DFT results

1. α-cristobalite SiO$_2$(101) surface with 4.9 single silanol groups per nm², band of the antisymmetric Ga-C stretch of CH3 bonded to Ga (2 modes per cell) at the reacting site after the step Hf-O-H* + GaMe3 → Hf-O-GaMe2* + CH4 (earlier: HfCl4 binds at O-H and loses Cl as HCl, then H2O replaces the grafted group's Cl with OH, releasing HCl (three times)), 1.6 nm² surface cell: PBEsol (remark: such values missed their lab check in r2SCAN+rVV10; the product may have lower forms; less sure, as it couples to atoms that were held) ω$_{harm}$ (intensity-weighted mean) 602 1/cm